Calculated properties

Calculations on NbMoN2 in Pmm2, orthorhombic with PET-OMat-S (machine-learned potential) (remark: without LO-TO splitting) yield a top optical phonon of 600 cm⁻¹.